Simulation summary

r2SCAN on HSE06 geometries predicts that the vacancy–H complex ($\mathrm{V_{C}}$–$\mathrm{H_{i}}$) in 3C-silicon carbide (space group F$\bar{4}$3m, cubic) (3C polytype, charge 0, spin 1/2, about C2v symmetry, nucleus: C with 4 Si at 1.88 to 1.89 Å, 4.7 Å from the atom with the most spin, mean of 2 alike) (remark: in a test radical the isotropic part was over 25% off the all-electron value) has an isotropic HFCC for ¹³C of 9.01 MHz and a b(¹³C) (where A∥ = a + 2b) of 1.29 MHz.
r2SCAN on HSE06 geometries predicts that F at a substitutional site ($\mathrm{F_{C}}$) in cubic diamond (carbon) (charge +2, spin 1/2, about C3v symmetry, nucleus: C with 1 F at 1.46 Å and 3 C at 1.51 Å, 2.93 Å from the atom with the most spin) (remark: in a test radical the isotropic part was over 25% off the all-electron value) has an isotropic HFCC for ¹³C of 15.3 MHz and a b(¹³C) (where A∥ = a + 2b) of 6.23 MHz.